Computed values

Task: estimate the r2SCAN meta-GGA result for Ir2MnSn (I4/mmm, No. 139).
Answer: net magnetization 0.00 μB/atom

Task: estimate the r2SCAN meta-GGA result for a (110)-oriented V2PdAu2 surface (Immm, No. 71).
Answer: surface energy 1.33 J/m²

Q: What does r2SCAN meta-GGA give for Hf2Zr2Mn3 (P6/mmm, No. 191)?
A: The D_calc is 8.94 g/cc, the signed distance to the hull of all other phases (positive above) is 67 meV per atom, the cohesive energy (E_coh) is 4.89 eV/atom and the DOS(EF) is 0.90 per eV per atom.

Q: What does r2SCAN+rVV10 give for PdC (P-1, No. 2) (remark: the magnetic order is undecided)?
A: The maximum magnetic moment on an individual atom is 0.32 μ_B, the saturation magnetic polarisation Js is 0.03 T, the abs(P(EF)) is 23 % and the FM stabilisation energy against the most favourable competing order is 0.0 meV per magnetic atom.